formula, space group, method, remark, E_f [eV/atom]
BaSrZrTiO6, P42/mmc, GGA-PBEsol, -, -3.29
Al3NiAg, No. 156, SevenNet-0 (machine-learned potential), -, -0.32
PbSnSTe, No. 160, GGA-PBE, -, -0.28
InGaSe2, I222, LDA, doubtful: it includes the strain energy of another functional's geometry, -0.36
LaOs3Si2, P6/mmm, GGA-PBEsol, -, -0.42
Ge2BiInTe5, R3m, PET-OMat-S (machine-learned potential), doubtful: it includes the strain energy of another functional's geometry, -0.16
ZnCdCa2Se4, No. 123, SevenNet-l3i5 (machine-learned potential), -, -1.17
Ga3InSb4, No. 6, GGA-PBEsol, doubtful: it includes the strain energy of another functional's geometry, -0.09
NbZr4N5, No. 166, LDA, doubtful: it includes the strain energy of another functional's geometry, -2.01
CaNSe3, R-3, vdW-DF-cx, doubtful: it includes the strain energy of another functional's geometry, -0.38
AlAuPI, No. 160, PBE+D3(BJ), -, -0.18
WGeSiO6, No. 3, r²SCAN, doubtful: it includes the strain energy of another functional's geometry, -2.03